Relaxed structures from a DFT study of Ga on Si's site near the interface of amorphous SiO2 on amorphous InGaZnO4

They can include metastable forms and reference structures, such as a clean host or a free molecule. Learned potentials proposed many of the starting structures, and made any amorphous part.

A periodic cell (Ga41In40O300Si69Zn40, net moment 1 μB), relaxed in HSE06:
490
Lattice="11 11 0 -11 11 0 0 0 26.3236" pbc="T T T"
O -6.245 10.315 0.014
O 4.766 10.316 0.011
Si -1.696 10.074 0.088
Si 9.317 10.083 0.093
O -3.386 9.964 0.179
O 7.627 9.966 0.176
O -1.251 11.547 0.387
O 9.755 11.553 0.417
O -4.289 12.897 0.403
O 6.716 12.895 0.404
O 1.558 7.495 0.528
O 1.561 18.487 0.518
Zn 0.434 5.809 0.588
Zn -2.158 13.15 0.578
Zn 8.841 13.155 0.587
O -6.351 14.765 0.557
O 4.649 14.757 0.556
Zn 0.441 16.803 0.591
O 2.168 2.498 0.719
Ga -4.733 11.158 0.714
Ga 6.276 11.156 0.716
O 2.172 13.5 0.725
O -8.869 10.447 0.81
O 2.145 10.453 0.817
In -5.608 5.796 0.912
In 5.399 5.8 0.922
O -1.472 6.053 0.99
O -1.465 17.044 1.001
O -4.355 7.453 1.113
O 6.66 7.452 1.112
O -1.008 9.05 1.168
O -0.997 20.045 1.16
In -2.386 7.604 1.87
Ga 0.932 8.722 1.92
In -2.372 18.604 1.873
Ga 0.936 19.723 1.91
Zn 2.994 3.875 1.973
Zn 2.997 14.873 1.98
O -1.954 3.226 2.176
O 1.047 4.733 2.187
In -9.1 12.006 2.194
In 1.908 12.007 2.2
O -1.949 14.218 2.17
O 1.05 15.73 2.191
O -4.957 10.783 2.476
O 6.044 10.78 2.477
O 4.314 5.41 2.674
Zn -6.388 9.386 2.733
Zn 4.611 9.39 2.737
O 4.316 16.407 2.671
O -8.282 8.466 2.843
O 2.72 8.469 2.848
Ga -0.316 3.61 2.859
Ga -0.313 14.605 2.857
O -0.026 7.487 3.09
O -10.255 10.254 3.118
O 0.747 10.255 3.123
O -0.024 18.488 3.087
O -5.012 13.837 3.192
O 5.988 13.835 3.191
O 0.434 2.005 3.303
O -7.494 10.938 3.344
O 0.434 13 3.304
O 3.507 10.941 3.356
O -7.881 13.532 3.433
O 3.118 13.534 3.445
Zn -3.149 13.492 3.454
Zn 7.853 13.496 3.465
O -2.839 8.553 3.648
O 8.168 8.557 3.648
Zn 3.662 6.995 3.759
Zn -3.593 10.303 3.849
Ga -5.46 15.507 3.8
Ga 5.545 15.507 3.796
Zn 3.66 17.992 3.753
O -3.993 5.611 3.923
Zn 0.802 5.904 3.898
Zn 7.407 10.304 3.852
O -3.997 16.611 3.921
Zn 0.802 16.904 3.895
In -5.972 12.201 4.012
In 5.032 12.203 4.02
Ga -8.766 9.854 4.159
Ga 2.235 9.855 4.166
O -2.451 11.844 4.235
O 8.55 11.844 4.239
O -5.865 8.215 4.272
O 5.139 8.216 4.274
O -0.65 4.528 4.49
O -0.646 15.522 4.49
In -0.367 0.622 4.647
In -0.367 11.619 4.648
Zn 6.841 7.404 4.85
In -1.051 8.164 4.772
In -1.045 19.173 4.771
O 2.412 6.144 4.944
Zn -4.163 7.4 4.85
O 2.413 17.137 4.94
Ga -8.452 13.208 5.166
Ga 2.551 13.201 5.177
O -4.839 10.89 5.265
O 6.162 10.891 5.268
In -2.595 4.948 5.373
O -9.267 11.561 5.385
O 1.728 11.558 5.401
In -2.592 15.947 5.359
O -6.255 15.578 5.459
O 4.752 15.576 5.456
O -3.707 14.172 5.593
O 7.293 14.17 5.59
O -8.373 9.018 5.711
O 2.627 9.017 5.716
O -0.468 9.843 5.715
O -0.449 20.845 5.719
O -2.416 6.96 5.822
O -2.408 17.959 5.814
O -6.754 12.885 5.894
O 4.247 12.879 5.905
Zn -5.947 9.319 5.983
Zn 5.055 9.322 5.984
O 0.183 7.019 6.107
O 0.188 18.026 6.106
O 1.853 3.567 6.239
O -0.893 1.866 6.302
Zn -0.135 3.661 6.318
Ga 3.134 4.977 6.295
In -3.074 12.256 6.346
O -0.896 12.86 6.305
O 1.858 14.561 6.257
Zn -0.136 14.655 6.323
Ga 3.143 15.978 6.291
In 7.926 12.259 6.355
Ga 1.888 7.53 6.521
Ga 1.892 18.532 6.521
Ga -5.363 14.527 6.737
Ga 5.64 14.527 6.742
O -4.772 7.96 6.966
O 6.231 7.963 6.966
In -9.015 10.492 7.244
O -1.553 4.792 7.277
In 1.993 10.486 7.263
O -1.557 15.793 7.267
O 8.175 10.521 7.45
O 2.996 17.384 7.449
O 2.992 6.382 7.456
Ga -0.99 6.63 7.509
O -2.829 10.53 7.465
Ga -0.989 17.63 7.503
Zn -0.962 9.825 7.593
O -6.758 10.16 7.571
O 4.243 10.158 7.572
Ga -6.519 11.983 7.638
Ga 4.493 11.98 7.65
O -4.884 12.835 7.589
O 6.122 12.841 7.601
Zn -0.963 20.828 7.596
O -4.416 4.915 7.674
O -4.426 15.921 7.666
Ga -3.479 8.864 7.893
Ga 7.523 8.863 7.9
O -7.023 14.886 7.907
O 3.984 14.892 7.896
O -8.277 12.27 8.147
O 1.573 8.625 8.176
O 2.729 12.267 8.17
O 1.593 19.633 8.188
Zn -0.641 1.662 8.332
O -1.791 8.13 8.257
Zn -0.646 12.659 8.34
O -1.788 19.127 8.255
Zn -5.306 6.636 8.389
Zn 5.678 6.638 8.374
O -2.524 13.242 8.437
O 8.48 13.233 8.437
Ga 2.386 3.014 8.485
O -10.692 10.984 8.45
O 0.301 10.979 8.462
Ga 2.382 14.025 8.46
Ga -3.038 4.032 8.589
Ga -3.034 15.047 8.569
O 0.548 14.261 8.746
O 0.557 3.257 8.755
O 0.358 6.167 8.79
O 0.365 17.167 8.779
In 2.279 6.992 9.404
Ga -4.211 12.494 9.366
Ga 6.8 12.492 9.394
In 2.291 17.978 9.4
O -6.65 7.655 9.501
O 4.344 7.658 9.497
O -4.162 9.142 9.598
O 6.849 9.143 9.606
Ga -0.217 4.684 9.667
In -6.261 9.64 9.718
In 4.751 9.636 9.727
O -5.996 11.739 9.683
O 5.018 11.729 9.677
Ga -0.217 15.69 9.665
Zn -6.189 15.104 9.826
Zn 4.816 15.084 9.825
O -2.052 4.882 9.918
O -4.391 14.321 9.895
O 6.617 14.311 9.922
O -2.056 15.917 9.894
Zn 0.902 9.687 10.019
Zn 0.931 20.671 9.998
O 3.11 14.029 10.247
O -7.889 14.02 10.273
O -4.702 6.139 10.421
O -4.707 17.158 10.416
O 3.489 5.577 10.573
O 3.483 16.564 10.566
O 2.851 10.136 10.751
O -8.118 10.168 10.815
O -3.379 11.743 10.816
O 7.667 11.733 10.822
In -2.66 9.731 10.88
In 8.362 9.697 10.904
O -0.711 10.391 10.903
O 10.319 10.373 10.87
In 3.15 12.135 11.014
O 1.377 8.018 11.095
In -7.791 12.158 11.107
O 1.399 19.018 11.09
Ga -3.063 5.832 11.203
Ga -3.045 16.905 11.16
O 0.528 4.975 11.337
Ga -6.221 6.728 11.306
Ga 4.78 6.768 11.299
O 0.51 15.987 11.336
O -1.219 2.513 11.457
Zn 2.366 4.302 11.536
O -1.265 13.523 11.483
Zn 2.344 15.284 11.523
O -2.023 18.341 11.644
O -1.996 7.237 11.673
In -3.292 13.689 11.735
In 7.741 13.652 11.801
Ga -0.389 0.912 11.869
Ga -0.413 11.938 11.919
O 1.318 1.586 12.044
O 4.748 8.519 12.05
O 1.294 12.581 11.962
O -6.257 8.467 12.059
O -5.333 13.616 12.311
In 0.141 17.93 12.349
In 0.136 6.917 12.351
O 5.727 13.514 12.353
O -3.327 15.672 12.509
Zn -0.479 3.87 12.632
O -3.374 4.627 12.566
In -8.3 8.912 12.744
In 2.684 8.946 12.736
Zn -0.481 14.892 12.668
O -3.424 9.432 12.782
O 7.581 9.527 12.813
O 4.606 5.729 13.063
O 3.608 12.164 13.082
O 4.596 16.727 13.069
O -7.328 12.325 13.222
O 2.225 6.875 13.374
O 9.961 11.081 13.441
O 2.493 15.186 13.446
O 2.212 17.869 13.382
O 2.499 4.191 13.467
Zn -2.476 7.867 13.523
Ga -5.238 9.149 13.502
Ga 5.739 9.248 13.519
O -5.083 11.097 13.496
O -1.101 11.073 13.485
Si -5.747 12.564 13.49
Zn -2.478 18.949 13.536
Si 5.118 12.569 13.55
O -0.74 5.517 13.683
O -0.602 8.399 13.684
Zn -3.089 11.128 13.722
O 5.931 11.163 13.68
O -0.785 16.579 13.663
O -0.576 19.426 13.67
O -9.6 10.147 13.786
O 1.341 10.149 13.761
Zn 7.921 11.222 13.76
In -4.887 15.358 13.849
Si 3.157 5.646 13.889
In 5.986 15.243 13.889
Si 3.146 16.632 13.886
In 1.874 2.119 14.039
O -3.045 13.062 13.964
In 1.896 13.091 14.009
O 8.233 13.115 14.021
O -0.09 13.694 14.08
O -0.145 2.726 14.172
Si -0.18 9.878 14.186
Si -0.139 20.9 14.158
O -4.307 7.772 14.43
O 6.63 7.855 14.41
O -6.885 9.228 14.517
O 4.063 9.25 14.507
O -5.263 13.46 14.79
O 5.138 13.575 14.783
Si -1.537 2.561 14.998
Ga -1.567 13.563 15.131
Si -1.214 5.458 15.227
Si -1.295 16.536 15.203
O -2.349 17.798 15.385
O -4.607 5.314 15.522
O 3.448 5.649 15.477
O -2.308 6.652 15.454
O -4.681 16.43 15.508
O 3.445 16.649 15.473
O -1.901 4.037 15.566
Si -3.956 6.735 15.645
O -2.107 15.219 15.552
Si -3.995 17.842 15.626
O -0.645 9.956 15.746
O -0.634 21.027 15.714
O 2.138 13.001 15.982
O -8.8 13.051 15.99
Si -6.894 9.725 16.074
Si 4.048 9.684 16.084
O -0.003 16.715 16.147
O -1.269 1.546 16.221
O 0.076 5.666 16.158
O -5.583 10.66 16.235
O 5.385 10.566 16.303
O -8.207 10.543 16.511
O 2.746 10.504 16.531
O -3.079 10.718 16.537
O 7.899 10.78 16.496
O -1.187 12.466 16.463
Si 9.507 11.008 16.663
Si -1.462 10.932 16.751
Si 3.647 5.103 16.99
O -6.541 14.713 16.984
Si 3.587 16.13 17.005
O -4.317 7.388 17.072
O 6.668 7.472 17.067
O 4.203 8.424 17.072
O -6.707 8.512 17.107
O 4.383 14.751 17.087
Si -8.488 12.018 17.154
Si 2.464 11.991 17.155
Si -4.464 11.18 17.266
Si 6.505 11.185 17.261
O 6.295 12.782 17.399
O -4.648 12.777 17.456
O 2.154 4.93 17.62
Si 0.638 5.496 17.647
O 2.082 15.984 17.603
Si 0.552 16.499 17.632
Si -5.715 7.503 17.88
Si 5.262 7.508 17.874
Si -6 13.54 17.947
Si 4.947 13.525 17.944
O 4.444 17.138 17.945
O 4.511 6.085 17.95
O -7.184 12.444 18.036
O 3.781 12.413 18.023
O 9.948 10.76 18.185
O -9.711 11.935 18.201
O 1.271 11.898 18.237
O 0.623 6.982 18.291
O -1.032 10.615 18.277
O 0.503 17.967 18.321
O -0.345 4.533 18.506
O -0.39 15.478 18.472
O -4.581 10.508 18.729
O 6.461 10.545 18.747
Si -0.048 0.703 19.043
Si -0.067 11.651 19.076
O -0.886 2.062 19.291
O -5.259 8.053 19.342
O 5.706 8.093 19.326
O -0.92 13.005 19.326
O 5.345 14.079 19.42
O -5.639 14.159 19.399
O 2.626 8.103 19.636
O 2.557 19.085 19.608
Si 1.182 7.378 19.738
Si 1.113 18.36 19.745
Si -0.63 3.569 19.77
Si -0.646 14.524 19.75
Si -5.155 9.582 19.907
Si 5.859 9.611 19.91
O -6.684 9.926 20.329
O 4.343 9.974 20.364
O -10.679 11.018 20.446
O 3.126 3.993 20.466
O 0.19 8.389 20.511
O 0.325 11.027 20.507
O 3.123 15.021 20.45
O 0.14 19.388 20.524
O 1.363 6.022 20.584
O 1.314 17.014 20.6
O 0.663 3.513 20.723
O -1.878 4.095 20.68
O 0.665 14.489 20.684
Si 4.701 14.834 20.672
Si -6.29 14.864 20.676
O -1.872 15.082 20.677
O 5.252 5.376 20.882
Si -7.693 8.791 20.863
Si 3.345 8.827 20.898
O 5.282 16.336 20.873
Si 1.784 4.572 21.118
Si 1.765 15.56 21.104
O -4.296 9.773 21.25
O 6.73 9.764 21.253
Si 0.609 20.716 21.336
Si 0.629 9.708 21.358
O -6.97 7.623 21.733
O -8.828 9.547 21.727
O 4.069 7.671 21.783
O 2.193 9.56 21.755
O -6.005 14.003 22.009
O 4.96 13.986 22.022
Si -5.993 6.384 22.069
Si 5.022 6.41 22.097
Si -2.185 3.952 22.261
Si -2.159 14.961 22.261
O 6.49 6.949 22.441
O -4.542 6.959 22.434
O -3.44 14.033 22.539
O 7.54 14.009 22.514
O 1.928 4.729 22.71
O -0.164 9.779 22.741
O 1.912 15.699 22.7
O -0.178 20.845 22.717
O -2.111 8.02 22.828
Si -4.241 10.361 22.773
Si 6.755 10.355 22.776
O -2.091 19.045 22.837
O -4.906 11.831 22.875
O 6.07 11.816 22.876
O -0.854 3.423 23.006
O -2.483 5.396 22.985
Si -4.869 13.428 22.993
Si 6.11 13.413 22.989
O -0.831 14.424 23.005
O -2.435 16.415 22.975
O -2.657 10.587 23.07
O 8.331 10.606 23.093
Si -3.155 6.865 23.207
Si -3.12 17.873 23.211
O 4.363 16.547 23.325
O 4.379 5.564 23.35
Si -1.573 9.449 23.402
Si 9.434 9.481 23.404
O -4.897 9.369 23.84
O 6.105 9.352 23.838
Si 2.93 5.062 23.913
Si 2.915 16.053 23.896
O -5.213 13.886 24.512
O 5.79 13.88 24.511
Si -0.441 3.456 24.573
Si -0.433 14.453 24.575
O 2.365 17.344 24.722
O 0.729 2.376 24.827
O 2.971 3.693 24.791
O 2.373 6.341 24.75
O -3.418 6.905 24.816
O 0.73 13.368 24.838
O 2.965 14.697 24.794
O -3.388 17.909 24.82
O -1.34 9.389 24.989
O -1.307 20.423 24.987
O -8.173 9.085 25.073
O 2.832 9.087 25.082
O -8.032 11.921 25.104
O 2.977 11.925 25.108
O -0.12 4.947 25.167
O -0.111 15.942 25.174
O -1.869 3.187 25.328
O -1.867 14.188 25.322
Si 2.24 2.368 25.425
Si 2.243 13.369 25.431
In -2.304 5.272 25.643
In -4.811 8.445 25.622
In 6.202 8.443 25.625
Si 2.758 7.582 25.72
In -2.296 16.268 25.651
Si 2.753 18.576 25.702
Si -7.847 10.481 25.88
Si 3.163 10.484 25.884
Si -5.051 14.217 26.084
Si 5.95 14.211 26.083
O -6.693 7.279 26.176
O 4.311 7.288 26.196
O -4.127 4.551 26.312
O -4.125 15.554 26.313

A periodic cell (Ga41In40O300Si69Zn40, charge -1), relaxed in HSE06:
490
Lattice="11 11 0 -11 11 0 0 0 26.3236" pbc="T T T"
O -6.248 10.318 0.009
O 4.768 10.318 0.005
O -4.132 15.553 -0.001
Si -1.696 10.072 0.086
Si 9.308 10.073 0.091
O -3.385 9.959 0.173
O 7.619 9.966 0.172
O -1.259 11.549 0.378
O 9.752 11.547 0.388
O -4.294 12.897 0.402
O 6.715 12.891 0.396
O 1.564 7.493 0.525
O 4.652 14.757 0.548
O 1.55 18.49 0.517
Zn 0.443 5.805 0.585
Zn -2.164 13.148 0.604
Zn 8.842 13.149 0.584
O -6.363 14.769 0.554
Zn 0.436 16.805 0.601
O 2.158 2.501 0.702
Ga -4.733 11.156 0.703
Ga 6.273 11.156 0.723
O 2.188 13.502 0.732
O -8.875 10.456 0.796
O 2.147 10.456 0.817
In -5.603 5.787 0.923
In 5.396 5.804 0.927
O -1.461 6.05 0.988
O -1.469 17.049 1.007
O -4.338 7.436 1.113
O 6.66 7.453 1.113
O -1.003 9.051 1.163
O -1.011 20.044 1.168
In -2.367 7.599 1.878
Ga 0.942 8.72 1.928
In -2.378 18.6 1.895
Ga 0.924 19.718 1.915
Zn 2.993 3.873 1.968
Zn 2.988 14.88 1.998
O -1.966 3.228 2.166
O 1.047 4.734 2.183
In -9.107 12.01 2.183
In 1.917 12.008 2.207
O -1.953 14.23 2.182
O 1.048 15.732 2.194
O -4.953 10.78 2.461
O 6.048 10.78 2.482
O 4.316 5.415 2.675
Zn -6.39 9.385 2.72
O 4.31 16.398 2.672
O -8.294 8.462 2.83
Zn 4.619 9.392 2.759
Ga -0.326 3.616 2.85
O 2.722 8.474 2.852
Ga -0.313 14.607 2.866
O -0.03 7.487 3.087
O 0.753 10.256 3.125
O -0.039 18.485 3.091
O 0.736 21.254 3.105
O 5.983 13.832 3.192
O -5.018 13.852 3.171
O 0.409 2.001 3.273
O -7.493 10.93 3.32
O 0.429 12.996 3.29
O 3.51 10.946 3.359
O -7.893 13.517 3.403
Zn -3.153 13.521 3.483
O 3.111 13.538 3.459
Zn 7.852 13.504 3.474
O -2.836 8.56 3.64
O 8.168 8.568 3.66
Zn 3.647 17.993 3.748
Zn 3.665 6.996 3.766
Zn -3.589 10.31 3.839
Ga -5.447 15.519 3.8
Ga 5.544 15.503 3.801
O -3.995 5.608 3.913
Zn 0.802 5.902 3.906
Zn 7.405 10.312 3.873
O -3.985 16.629 3.915
Zn 0.793 16.909 3.914
In -5.973 12.203 3.982
In 5.034 12.203 4.038
Ga -8.771 9.862 4.145
O -5.868 8.206 4.244
Ga 2.238 9.863 4.178
O -2.446 11.85 4.227
O 5.139 8.215 4.286
O 8.548 11.853 4.252
O -0.665 4.538 4.474
O -0.636 15.524 4.498
In -0.366 0.633 4.646
In -0.361 11.622 4.647
Zn -4.168 7.401 4.839
In -1.052 8.168 4.776
In -1.043 19.186 4.782
O 2.411 6.157 4.943
Zn 6.839 7.41 4.87
O 2.415 17.13 4.938
O -4.849 10.886 5.236
Ga -8.448 13.215 5.153
Ga 2.555 13.201 5.195
O 6.15 10.882 5.277
O -9.262 11.562 5.35
In -2.6 4.96 5.38
O 1.733 11.557 5.409
In -2.578 15.964 5.365
O -3.686 14.192 5.548
O -6.245 15.604 5.456
O 4.755 15.577 5.46
O 7.296 14.176 5.588
O -8.386 9.01 5.688
O 2.639 9.023 5.722
O -0.465 9.846 5.712
O -0.431 20.856 5.721
O -2.425 6.971 5.81
O -2.407 17.972 5.82
Zn -5.95 9.317 5.947
O -6.741 12.902 5.85
O 4.248 12.877 5.919
Zn 5.044 9.316 6.008
O 0.183 7.021 6.104
O 0.188 18.026 6.106
O 1.839 3.597 6.154
O -0.878 1.88 6.303
Zn -0.123 3.677 6.308
Ga 3.132 4.973 6.302
In -3.055 12.275 6.33
O -0.879 12.867 6.296
O 1.868 14.564 6.273
Zn -0.131 14.665 6.35
Ga 3.149 15.988 6.295
In 7.949 12.284 6.377
Ga 1.891 7.532 6.516
Ga 1.887 18.543 6.533
Ga -5.365 14.54 6.726
Ga 5.645 14.542 6.756
O -4.779 7.957 6.936
O 6.242 7.963 6.979
In -9.014 10.499 7.22
O -1.541 4.804 7.272
In 2.006 10.486 7.285
O -1.552 15.807 7.276
O 2.998 6.392 7.446
O -2.836 10.531 7.435
O 8.199 10.529 7.434
Ga -0.966 6.634 7.526
O -6.772 10.156 7.514
O -4.866 12.852 7.526
O 2.98 17.386 7.458
Ga -0.987 17.641 7.512
Zn -0.961 9.841 7.593
O 4.242 10.159 7.594
Ga -6.502 11.981 7.592
O 6.126 12.854 7.606
Zn -0.94 20.835 7.604
O -4.393 4.937 7.658
Ga 4.502 11.975 7.669
O -4.423 15.911 7.678
Ga -3.478 8.86 7.857
Ga 7.533 8.879 7.898
O -7.037 14.886 7.886
O 3.999 14.909 7.9
O -8.27 12.291 8.051
O -1.787 8.137 8.242
O 1.566 8.621 8.174
O 2.735 12.28 8.183
O 1.599 19.646 8.181
Zn -0.617 1.685 8.34
Zn -0.64 12.665 8.346
O -1.777 19.145 8.252
Zn 5.707 6.642 8.413
Zn -5.288 6.661 8.402
O -10.675 11.001 8.445
O -2.517 13.244 8.393
O 8.494 13.257 8.434
O 0.301 10.987 8.466
Ga 2.387 14.043 8.452
Ga 2.422 2.988 8.558
Ga -3.02 4.058 8.585
Ga -3.045 15.034 8.597
O 0.548 14.276 8.732
O 0.591 3.27 8.769
O 0.368 6.168 8.797
O 0.357 17.181 8.792
Ga -4.183 12.456 9.303
In 2.304 6.988 9.4
Ga 6.78 12.542 9.406
In 2.279 17.998 9.414
O -6.661 7.665 9.503
O 4.371 7.659 9.511
O -4.171 9.082 9.56
O 6.881 9.186 9.603
O -5.959 11.715 9.552
Ga -0.192 4.69 9.694
In -6.262 9.646 9.664
O 5.024 11.74 9.684
Ga -0.233 15.697 9.66
In 4.772 9.634 9.798
Zn -6.158 15.13 9.819
Zn 4.814 15.119 9.838
O -2.036 4.898 9.924
O -4.394 14.271 9.896
O 6.622 14.356 9.915
O -2.066 15.886 9.916
Zn 0.913 9.663 10.027
Zn 0.996 20.745 10.026
O 3.107 14.05 10.241
O -7.818 13.991 10.293
O -4.706 6.157 10.416
O -4.71 17.114 10.439
O 3.492 5.557 10.514
O 3.486 16.586 10.581
O 2.832 10.143 10.721
O -3.318 11.655 10.698
O -8.069 10.22 10.81
O 7.677 11.806 10.818
In -2.647 9.634 10.855
In 8.392 9.819 10.856
O -0.697 10.328 10.923
O 10.363 10.439 10.876
In 3.119 12.138 10.972
O 1.409 7.999 11.098
O 1.396 19.045 11.098
Ga -3.057 5.869 11.19
In -7.557 12.184 11.229
Ga -6.217 6.758 11.316
Ga 4.778 6.753 11.337
O 0.505 15.976 11.33
Ga -3.092 16.765 11.256
O 0.561 4.993 11.353
O -1.165 2.541 11.467
Zn 2.413 4.297 11.538
O -1.315 13.466 11.459
Zn 2.339 15.302 11.521
O -2.003 7.298 11.632
O -2.03 18.189 11.699
In -3.398 13.527 11.757
In 7.798 13.711 11.801
Ga -0.289 0.962 11.908
Ga -0.425 11.905 11.886
O 1.285 12.56 11.948
O 4.774 8.621 11.993
O 1.403 1.661 12.061
O -6.248 8.484 12.09
O -5.478 13.018 12.114
O 5.78 13.546 12.348
In 0.126 17.916 12.344
In 0.174 6.924 12.39
O -3.373 4.677 12.559
Zn -0.546 14.849 12.597
O -3.398 15.485 12.556
Zn -0.406 3.884 12.658
In 2.701 8.925 12.744
O 7.599 9.559 12.74
In -8.284 8.927 12.753
O -3.442 9.476 12.759
O 4.546 5.965 13.022
O 3.647 12.179 13.028
O 4.617 16.765 13.081
O 9.984 11.091 13.438
O -7.418 12.03 13.378
O 2.556 15.185 13.432
O 2.205 17.859 13.373
O 2.538 4.237 13.461
O 2.143 6.912 13.455
Zn -2.481 7.912 13.493
Ga 5.757 9.285 13.483
O -1.063 11.102 13.518
Si 5.149 12.59 13.521
Zn -2.506 18.954 13.469
Ga -5.238 9.148 13.562
Si -5.851 12.436 13.589
O -0.787 5.537 13.682
O -0.62 8.414 13.68
Zn -3.087 11.146 13.747
O 5.965 11.188 13.677
Zn 7.954 11.245 13.71
O -0.792 16.529 13.658
O -0.616 19.411 13.661
O -9.618 10.091 13.789
O 1.362 10.126 13.778
O -5.056 11.03 13.829
Si 3.196 5.713 13.88
O -2.946 13.075 13.93
In 5.993 15.265 13.879
Si 3.16 16.644 13.883
In 1.962 13.105 13.977
O 8.267 13.135 14.004
In 1.959 2.193 14.076
O 0.028 13.798 14.076
O -0.107 2.733 14.187
Si -0.164 9.88 14.194
Si -0.155 20.878 14.152
O -4.258 7.756 14.413
O 6.696 7.944 14.425
O 4.091 9.258 14.496
In -4.166 14.897 14.465
O -6.898 9.15 14.576
O -5.655 13.552 14.703
O 5.131 13.591 14.759
Si -1.506 2.565 14.996
Ga -1.444 13.433 15.013
Si -1.216 5.463 15.24
Si -1.318 16.481 15.178
O -2.168 15.121 15.446
O -2.356 17.73 15.404
O -4.6 5.314 15.528
O 3.446 5.69 15.483
O -2.298 6.646 15.536
O -4.727 16.497 15.5
O 3.44 16.659 15.478
O -1.884 4.032 15.579
Si -3.996 17.883 15.617
Si -3.945 6.735 15.655
O -0.658 21.003 15.708
O -0.644 9.94 15.755
O 2.152 12.993 15.961
O 0.099 5.657 16.141
Si -6.939 9.686 16.116
Si 4.057 9.693 16.07
O -8.892 13.078 16.055
O -1.264 1.535 16.213
O -0.06 16.578 16.167
O 5.381 10.59 16.299
O -5.608 10.563 16.368
O 2.747 10.501 16.52
O -8.233 10.557 16.503
O 7.895 10.78 16.512
O -1.162 12.451 16.456
O -3.075 10.717 16.58
Si 9.503 11 16.657
Si -1.455 10.918 16.761
Si 3.661 5.133 16.979
O -4.377 7.425 17.045
O -6.531 14.745 17.028
Si 3.585 16.121 17.002
O 6.677 7.52 17.061
O 4.209 8.444 17.072
Si 2.472 11.989 17.138
O 4.38 14.741 17.069
O -6.825 8.467 17.16
Si -8.512 12.021 17.171
Si -4.466 11.167 17.304
Si 6.502 11.195 17.261
O -4.667 12.778 17.405
O 6.301 12.793 17.398
O 2.173 4.958 17.633
Si 0.652 5.498 17.634
O 2.079 15.958 17.599
Si 0.542 16.445 17.641
Si -5.759 7.5 17.883
Si 5.271 7.53 17.868
Si -6.014 13.534 17.942
Si 4.946 13.526 17.936
O 4.528 6.109 17.952
O -7.194 12.442 18.035
O 3.785 12.409 18.017
O 4.447 17.105 17.966
O 9.949 10.752 18.18
O 1.277 11.911 18.223
O 0.606 6.985 18.285
O -1.012 10.601 18.283
O -9.693 11.896 18.265
O 0.491 17.931 18.298
O -0.331 4.529 18.492
O -0.386 15.44 18.509
O -4.548 10.565 18.804
O 6.44 10.564 18.753
Si -0.062 0.689 19.055
Si -0.043 11.634 19.076
O -0.889 2.059 19.282
O -5.264 8.069 19.329
O 5.709 8.105 19.328
O -0.914 12.972 19.354
O -5.624 14.109 19.41
O 5.335 14.086 19.413
O 2.614 8.115 19.624
O 2.546 19.051 19.602
Si 1.178 7.373 19.727
Si 1.096 18.337 19.725
Si -0.623 3.567 19.753
Si -0.642 14.488 19.786
Si -5.163 9.588 19.919
Si 5.853 9.621 19.913
O -6.703 9.918 20.318
O 4.336 9.97 20.383
O 3.135 3.975 20.462
O 0.185 8.368 20.523
O -10.744 11.006 20.475
O 0.376 11.004 20.496
O 3.119 15.027 20.46
O 0.124 19.373 20.496
O 1.382 6.014 20.563
O 1.279 16.991 20.587
O 0.667 3.508 20.712
O -1.871 4.097 20.664
O 0.669 14.46 20.72
Si -6.282 14.834 20.673
Si 4.699 14.835 20.671
O -1.875 15.049 20.699
Si -7.706 8.776 20.847
O 5.269 5.344 20.878
Si 3.342 8.811 20.897
O 5.284 16.334 20.876
Si 1.793 4.564 21.103
Si 1.758 15.554 21.114
O -4.327 9.748 21.281
O 6.732 9.773 21.251
Si 0.587 20.692 21.329
Si 0.636 9.687 21.363
O -6.976 7.617 21.725
O -8.846 9.533 21.702
O 4.066 7.639 21.759
O 2.193 9.52 21.779
O -6.01 13.983 22.016
O 4.961 13.979 22.016
Si -5.995 6.383 22.069
Si 5.024 6.386 22.083
Si -2.181 3.956 22.244
Si -2.168 14.935 22.282
O 6.486 6.939 22.431
O -4.546 6.96 22.438
O 7.541 14.016 22.497
O -3.444 13.999 22.554
O 1.928 4.732 22.696
O -0.178 9.791 22.732
O 1.907 15.717 22.706
O -0.172 20.788 22.729
O -2.115 8.023 22.824
Si -4.258 10.346 22.794
Si 6.762 10.352 22.777
O -2.098 19.018 22.837
O -4.928 11.813 22.903
O 6.087 11.817 22.882
O -0.856 3.425 22.995
O -2.478 5.401 22.96
Si -4.881 13.411 23.007
Si 6.117 13.416 22.984
O -0.837 14.409 23.026
O -2.454 16.39 22.987
O -2.673 10.584 23.081
O 8.342 10.586 23.091
Si -3.155 6.862 23.203
Si -3.133 17.853 23.214
O 4.381 5.551 23.341
O 4.363 16.546 23.326
Si 9.431 9.45 23.41
Si -1.58 9.45 23.401
O 6.107 9.347 23.834
Si 2.927 5.06 23.902
O -4.906 9.351 23.861
Si 2.916 16.055 23.902
O -5.223 13.888 24.519
O 5.799 13.888 24.503
Si -0.442 3.454 24.563
Si -0.436 14.451 24.596
O 2.376 6.343 24.739
O 2.372 17.342 24.734
O 0.727 2.37 24.806
O 2.966 3.691 24.778
O -3.41 6.894 24.812
O 2.966 14.693 24.789
O -3.404 17.896 24.82
O 0.731 13.369 24.857
O -1.335 9.387 24.986
O -1.321 20.39 24.993
O -8.17 9.081 25.073
O 2.832 9.088 25.08
O -8.031 11.92 25.089
O 2.978 11.926 25.108
O -0.117 4.943 25.16
O -0.114 15.944 25.183
O -1.868 3.184 25.322
O -1.868 14.188 25.346
Si 2.236 2.365 25.412
Si 2.248 13.37 25.439
In -2.299 5.267 25.648
In -4.805 8.43 25.638
In 6.199 8.445 25.627
Si 2.76 7.582 25.714
In -2.303 16.267 25.666
Si 2.754 18.577 25.713
Si -7.848 10.483 25.873
Si 3.164 10.485 25.884
Si -5.059 14.218 26.091
Si 5.954 14.212 26.079
O -6.695 7.279 26.197
O 4.314 7.288 26.187
O -4.121 4.548 26.313
